an intermediate of the gas-phase protolysis Co(EtCp)2 + HI → Co(EtCp)I + EtCpH, doublet, whose only reacting bonds are the old Co-C and the new H-C; EtCpH: 1-ethylcyclopentadiene by ωB97X-D3(BJ) → H–C distance (bond formed in the reaction) 1.13 Å, Mayer bond order of the H–C bond formed in the reaction 0.81
reactant complex of the gas-phase protolysis Pt(CH3)2CpCl + HCl → Pt(CH3)CpCl2 + CH4, singlet by ωB97X-D3(BJ) → H–C distance (bond formed in the reaction) 3.24 Å, Mayer bond order of the H–C bond formed in the reaction 0.00
product complex of the gas-phase silylation Sc(Me-amd)Cp2 + SiH4 → Sc(Me-amd)(SiH3)Cp + CpH, singlet; Me-amd: N,N'-dimethylacetamidinate by ωB97X-D3(BJ) → H–C distance (bond formed in the reaction) 1.11 Å, Mayer bond order of the H–C bond formed in the reaction 0.90
the transition state of the gas-phase protolysis Al(CH3)2F + HF → Al(CH3)F2 + CH4, singlet path by ωB97X-D3(BJ) → interatomic distance R(H-C) of the incipient bond 1.63 Å, Mayer bond order of the incipient H···C bond 0.26